DFT (PBEsol) predicts that polar orthorhombic (Pca21) Hf0.5Zr0.5O2 with Y on 12.5% of the cation sites and Ta on 12.5% of the cation sites (stress-free, one quasi-random Hf12Zr12Y4Ta4O64 cell, uniform polarization reversal with the polar and spacer layers swapping roles) (remark: not checked against measurements) has an energy difference between the reversed and initial states at fixed dopant positions of -7.4 meV per formula unit and a Psp (half the switching charge along c) of 53.2 μC cm⁻².